Formula  System  Theory  Remark  Result
non-crystalline In–Ga–Zn oxide with [In]:[Ga]:[Zn] = 1:2:1  O atom (bonded to 1 In and 2 Ga at 1.89 to 2.13 Å), pristine, quenched model 4  HSE06 on r2SCAN geometries  such values missed their lab check; a learned potential made the glass  C_Q (e²qQ/h) of ¹⁷O 5.90 MHz
non-crystalline In–Ga–Zn oxide with [In]:[Ga]:[Zn] = 2:1:2  O atom (bonded to 1 In and 2 Ga; 2.70 Å from the defect) at interstitial H (charge -1; as H on metal; nearest metals Ga at 1.6 Å, Ga at 2.1 Å, Zn at 2.9 Å, Ga at 3.2 Å and Ga at 3.2 Å)  LAK on r2SCAN geometries  such values missed their lab check; a learned potential made the glass; usually not the lowest form at this charge  C_Q (e²qQ/h) of ¹⁷O 5.44 MHz
amorphous In-Ga oxide (In:Ga = 1:1)  O atom (bonded to 2 In and 1 Ga; 3.10 Å from the defect) at interstitial H (charge -1; as H on metal; nearest metals Ga at 1.6 Å, In at 1.9 Å, Ga at 2.7 Å, In at 2.9 Å and Ga at 3.0 Å)  LAK on r2SCAN geometries  such values missed their lab check; a learned potential made the glass; usually not the lowest form at this charge  C_Q (e²qQ/h) of ¹⁷O 4.60 MHz
amorphous Ga2O3  O atom (bonded to 4 Ga; 3.28 Å from the defect) at an O vacancy (charge +2; the missing O was bonded to 4 Ga; nearest metals Ga at 2.1 Å, Ga at 2.2 Å, Ga at 2.3 Å, Ga at 2.4 Å and Ga at 3.3 Å)  r2SCAN  such values missed their lab check; a learned potential made the glass  C_Q (e²qQ/h) of ¹⁷O -1.38 MHz; asymmetry η_Q of the quadrupole coupling tensor 0.66
non-crystalline In–Ga–Zn oxide with [In]:[Ga]:[Zn] = 3:1:2  O atom (bonded to 2 In and 2 Zn at 1.94 to 2.16 Å), pristine, quenched model 5  r2SCAN with semicore states  such values missed their lab check; a learned potential made the glass  C_Q (e²qQ/h) of ¹⁷O -1.80 MHz
low-density non-crystalline InGaZnO4 (mass density 5.24 g/cm³)  O atom (bonded to 2 In and 1 Ga at 1.83 to 2.13 Å), pristine, quenched model 4  r2SCAN with semicore states  such values missed their lab check; a learned potential made the glass  C_Q (e²qQ/h) of ¹⁷O 5.13 MHz
non-crystalline In–Ga–Zn oxide with [In]:[Ga]:[Zn] = 4:2:3  O atom (bonded to 2 In and 2 Zn at 1.98 to 2.22 Å), pristine, quenched model 4  r2SCAN with semicore states  such values missed their lab check; a learned potential made the glass  C_Q (e²qQ/h) of ¹⁷O -2.86 MHz
non-crystalline In–Ga–Zn oxide with [In]:[Ga]:[Zn] = 1:3:2  O atom (bonded to 2 Ga and 1 Zn; to 2 Ga and 2 Zn without the defect; 3.20 Å from the defect) at an O vacancy holding one H (charge -1; as H on metal; the missing O was bonded to 1 Ga and 3 Zn; nearest metals Ga at 1.6 Å, Zn at 1.6 Å, Ga at 2.0 Å, Ga at 3.2 Å and Ga at 3.3 Å)  HSE06 on r2SCAN geometries  such values missed their lab check; a learned potential made the glass; it may ionize in a larger cell; metals trap two of the electrons, and in HSE06 such forms are almost never as stable as charge +1  C_Q (e²qQ/h) of ¹⁷O -3.86 MHz
amorphous In2O3  O atom (neighbours In at 2.05 Å (which has 4 O), In at 2.12 Å (6 O), In at 2.20 Å (5 O); 2.12 Å from the defect) at an O vacancy (charge +2; the missing O was bonded to 4 In; nearest metals In at 2.2 Å, In at 2.5 Å, In at 2.9 Å, In at 3.0 Å and In at 3.6 Å)  r2SCAN  such values missed their lab check; a learned potential made the glass  C_Q (e²qQ/h) of ¹⁷O -2.44 MHz; asymmetry η_Q of the quadrupole coupling tensor 0.50
indium zinc oxide (amorphous, 1 In per 3 Zn)  O atom (bonded to 1 In and 3 Zn; 3.42 Å from the defect) at an O vacancy (charge 0; the missing O was bonded to 1 In and 3 Zn; nearest metals Zn at 1.8 Å, Zn at 1.8 Å, Zn at 1.8 Å, In at 2.2 Å and Zn at 3.1 Å)  HSE06 on r2SCAN geometries  such values missed their lab check; a learned potential made the glass; includes a lasting rearrangement of the glass  C_Q (e²qQ/h) of ¹⁷O 3.87 MHz
amorphous In-Zn oxide (In:Zn = 2:1)  O atom (bonded to 4 Zn; 2.74 Å from the defect) at interstitial H (charge +1; as a hydroxyl; nearest metals In at 2.6 Å, In at 2.6 Å, Zn at 2.7 Å, Zn at 2.8 Å and Zn at 3.0 Å)  LAK on r2SCAN geometries  such values missed their lab check; a learned potential made the glass; includes a lasting rearrangement of the glass  C_Q (e²qQ/h) of ¹⁷O -2.58 MHz
amorphous In-Ga oxide (In:Ga = 1:5)  O atom (bonded to 1 In and 2 Ga; to 2 In and 2 Ga without the defect; 2.76 Å from the defect) at interstitial H (charge +1; as a hydroxyl; nearest metals Ga at 2.3 Å, Ga at 2.4 Å, Ga at 2.5 Å, In at 3.1 Å and In at 3.2 Å)  LAK on r2SCAN geometries  such values missed their lab check; a learned potential made the glass; the sign means little, as η is near 1  C_Q (e²qQ/h) of ¹⁷O 2.93 MHz
gallium zinc oxide (amorphous, 1 Ga per 5 Zn)  O atom (bonded to 4 Zn; 3.86 Å from the defect) at interstitial H (charge -1; as a hydroxyl; nearest metals Zn at 2.4 Å, Zn at 2.4 Å, Zn at 2.4 Å, Ga at 2.9 Å and Zn at 2.9 Å)  LAK on r2SCAN geometries  such values missed their lab check; a learned potential made the glass; metals trap two of the electrons, and in HSE06 such forms are almost never as stable as charge +1  C_Q (e²qQ/h) of ¹⁷O -1.54 MHz
indium zinc oxide (amorphous, 1 In per 1 Zn)  O atom (bonded to 2 In and 2 Zn; 3.74 Å from the defect) at an O vacancy (charge +2; the missing O was bonded to 3 In; nearest metals In at 1.9 Å, In at 2.1 Å, In at 2.6 Å, Zn at 2.9 Å and Zn at 3.3 Å)  LAK on r2SCAN geometries  such values missed their lab check; a learned potential made the glass  C_Q (e²qQ/h) of ¹⁷O -1.51 MHz
non-crystalline In–Ga–Zn oxide with [In]:[Ga]:[Zn] = 5:1:6  O atom (bonded to 1 In and 3 Zn; 2.72 Å from the defect) at an O vacancy holding one H (charge +1; as H on metal; the missing O was bonded to 1 In and 3 Zn; nearest metals Zn at 1.8 Å, In at 2.1 Å, Zn at 2.4 Å, Zn at 2.4 Å and In at 3.6 Å)  HSE06 on r2SCAN geometries  such values missed their lab check; a learned potential made the glass; the sign means little, as η is near 1  C_Q (e²qQ/h) of ¹⁷O 3.95 MHz
gallium zinc oxide (amorphous, 1 Ga per 2 Zn)  O atom (bonded to 1 Ga and 3 Zn; 2.87 Å from the defect) at an O vacancy holding two H (charge +2; as one H on metal and a hydroxyl; the missing O was bonded to 1 Ga and 3 Zn; nearest metals Ga at 1.9 Å, Zn at 1.9 Å, Zn at 2.1 Å, Zn at 2.8 Å and Zn at 3.3 Å)  LAK on r2SCAN geometries  such values missed their lab check; a learned potential made the glass  C_Q (e²qQ/h) of ¹⁷O 3.35 MHz